Within DFT (r2SCAN), Mn2IrPd in P4/mmm is found to have a volume per atom of 14 Å³ per atom.
Within r2SCAN+rVV10, Al2Te2S in Cc is found to have a volume per atom of 29 Å³ per atom.
W3O5 in Pnma was studied in DFT (r2SCAN), where its volume per atom equals 12 Å³ per atom.
Within DFT (r2SCAN), Ba2AgAu6 in Amm2 is found to have a volume per atom of 25 Å³ per atom.